DFT results

r²SCAN+rVV10 run on MoSeTe/MoxW1−xS2 (x = 0.25) heterobilayer finished: binding energy between the layers = 17.6 meV/Å², interlayer separation = 3.65 Å, interlayer dipole step = -0.0870 eV
r²SCAN+rVV10 run on In2Se3-oct/SnS heterobilayer (remark: unreliable, as it has next to no gap) finished: binding energy between the layers = 17.8 meV/Å², interlayer separation = 3.29 Å, interlayer dipole step = 0.736 eV
r²SCAN+rVV10 run on BiClTe/WSi2N4 heterobilayer finished: binding energy between the layers = 14.7 meV/Å², interlayer separation = 3.53 Å, interlayer dipole step = 0.128 eV
r²SCAN+rVV10 run on In2Se3-tet/CdI2 heterobilayer finished: binding energy between the layers = 10.3 meV/Å², interlayer separation = 3.72 Å, interlayer dipole step = 0.0378 eV